[MACE-MPA-0 (machine-learned potential)] Zn2HfGeO6 (R3): elastic stiffness constant C44 = 84.43 GPa
[SevenNet-l3i5 (machine-learned potential)] Ga3AlN4 (Pm), under biaxial strain of -3% in the (001) plane: cell volume per atom = 11 A^3/atom
[HSEsol] SnWO5 (Amm2): calculated lowest direct band-gap energy E_dir = 1.641 eV
[DFT-PBE] alpha-LiSiNO, -1.2% uniaxial strain parallel to [010]: maximum distance from N to its first-shell neighbors = 1.775 angstrom, mean strain normal to the load axis = 0.191 %
[DFT-PBEsol] RuCoTiSi6 (Imm2) (remark: doubtful: it includes the strain energy of another functional's geometry): enthalpy of formation = -0.5 eV atom⁻¹
[DFT-PBE] Li2Fe3TeO8 (P6_3mc), under biaxial strain of +1.5% in the (0001) plane: cell volume per atom = 11 A^3/atom
[DFT-r2SCAN] Hf3Mo3C2N4 (P-3m1): unit cell dimension a = 3.073 angstrom, c = 16.73 angstrom, density = 10.96 g/cm³, average nearest-neighbor distance = 2.242 angstrom
[DFT-PBE] RuCo (P3m1): mean density of states in a window of roughly ±0.2 eV centred on EF = 1.086 states/eV per atom, electron spin polarization in an energy window around EF = -2.56 %, highest spin moment of any atom = 1.407 μ_B